Computed values

Task: estimate the harmonic transition-state theory on r²SCAN+rVV10//rev-vdW-DF2 result for the dissociation step MoO2(NH3)Cl(ad) → MoO2Cl(ad) + NH3(ad) on β-Mo2N(001) with mixed Mo/N termination (remark: the same calculation in rev-vdW-DF2 missed its lab check on barriers; DFT didn't follow the whole path).
Answer: log10 of the forward rate constant in s⁻¹ (200 °C) 11.4, log10 of the forward rate constant in s⁻¹ (300 °C) 11.5 and log10 of the forward rate constant in s⁻¹ (400 °C) 11.7

Task: estimate the PBE0-D3(BJ) result for the gas-phase reaction Zr(nPr)4 → Zr(nPr)3 + nPr.
Answer: Zr-C distance to the leaving ligand in the reactant 2.227 Å, total Wiberg-Mayer bond order to the leaving ligand 0.86, relaxed force constant of the bond that breaks 169 N/m, Bader charge on the leaving ligand in the reactant -0.55 e and electronic dissociation energy to unrelaxed fragments 343 kJ/mol

Q: What does r²SCAN+rVV10 give for the reaction Ti(NMe2)4 → Ti(NMe2)3* + NMe2* (Ti(NMe2)4 = tetrakis(dimethylamido)titanium) on amorphous HfO2 surface with an OH density of 6.7 nm⁻² (1.19 nm² cell) (remark: one patch of a glass that a learned potential made)?
A: The Bader charge of the reacting Hf atom at the transition state is 2.68 e, the Bader charge of the reacting O atom at the transition state is -1.30 e, the Bader charge of the reacting Ti atom at the transition state is 2.11 e and the Bader charge of the reacting N atom at the transition state is -1.24 e.

Task: estimate the HSE06 ΔSCF on r²SCAN+rVV10 geometries result for an N atom (bonded to 2 C and Si, and to Al of the surface) of intact adsorbed SiH3(NiPr2) on clean α-Al2O3(0001) slab (coverage 0.73 per nm²) (remark: its lab check passed, but had no case like this; at best metastable, as a reacted form is lower).
Answer: core-level N 1s binding energy (from the vacuum level of the adsorbate-free surface, calibrated to one measured line) 404.68 eV